Calculated properties

1. Si0.5Ge0.5(100)-(2×1), with one Cl on each dimer atom, one impact of a neutral 50 eV Ar atom, incident along the normal, on a line that passes 1.58 Å from Cl 1.9 Å above the top and 1.82 Å from Si 2.5 Å below the top, slab at 0 K, depths below the host's highest atom, negative above it: r2SCAN molecular dynamics (remark: one trajectory, not a mean) projectile KE after 0.8 fs 50.02 eV, projectile KE after 5 fs 49.97 eV, projectile KE after 9.2 fs 49.36 eV, projectile KE after 13.5 fs 46.62 eV, projectile KE after 17.9 fs 40.99 eV, projectile KE after 22.6 fs 37.76 eV
2. w-aluminium nitride, B incorporated on the Al sublattice complexed with a vacancy on the N sublattice, overall spin moment 0 μB when the defect charge is +3, 1 μB when it is +2: HISS configuration coordinate displacement ΔQ for the +3/+2 transition 2.94 amu^½ Å, peak atomic displacement for the +3/+2 charge-state pair 0.36 angstrom